Computed values

hexagonal CaMgCu (space group P-62m) was studied in r2SCAN+D3(BJ)-ATM, where its density of states N(E) averaged over approximately EF ± 0.2 eV equals 0.568 states/eV per atom.

Within PBEsol, a (100) film of SrAu2Al2 (about 9 Å thick (on the ordered crystal's own axes), with Ga for the outermost Al) is found to have a vacuum work function of 3.75 eV.

Within r²SCAN, the (100) surface of Pt4Ag (space group I4/m) (9.4 Å film) is found to have a vacuum work function of 5.23 eV.

Within r2SCAN+rVV10, trigonal Ti2PtSe6 (space group P-31m) is found to have a heat of formation of -0.97 eV per atom.

BaSrPd2Te2 (space group Pc) was studied in LDA (remark: doubtful: it includes the strain energy of another functional's geometry), where its heat of formation equals -1.12 eV per atom.

Within MACE-MPA-0 (machine-learned potential), Li replacing Cu (site 2 of 2) in tetragonal Cu3Sn (space group I4/mmm) (1-in-24 replacement) is found to have a substitution energy of -0.56 eV.

Within BEEF-vdW, a neutral Si-on-Ti antisite defect in monoclinic HfTiMoSi6 (space group P2) (36 atoms per supercell, pure elements as reference) (remark: doubtful: it includes the strain energy of another functional's geometry) is found to have a formation enthalpy of 4.37 eV.

The (110) facet of orthorhombic Cd2OS (space group Cmc21) (10.5 Å thick layer) was studied in MS-B86bl (remark: doubtful: the cells may differ in a second way, such as a distortion that only some of them made, so their differences needn't come from the stated change), where its ionization potential (IP) equals 5.47 eV.

The (100) surface of MnCo3 (space group I4/mmm) (3.5 Å film) was studied in PBEsol, where its mean distance to the closest neighbouring atom equals 2.372 Å, its slab thickness between the outermost nuclei equals 3.077 Å and its minimum interatomic distance equals 2.320 Å.

A neutral Ge vacancy (site 2 of 4) in Ti4Pt3NiGe4 (space group R3m) (36-atom cell) was studied in r²SCAN, where its total spin moment ms of the cell equals 2 μ_B and its largest on-site spin moment equals 0.258 μ_B.

Within DD-RSH-CAM, Ni replacing Ag in monoclinic AgNCO (space group P21/m) (1-in-8 replacement) is found to have a calculated occupied-unoccupied gap of 4.376 eV, a total spin moment ms of the cell of 1 μ_B and a largest on-site spin moment of 1.049 μ_B.

The (11-20) facet of rhombohedral Ga4BAs3Sb2 (space group R3m) (8.0 Å thick layer) was studied in HSE06, where its ionization potential (IP) equals 5.10 eV.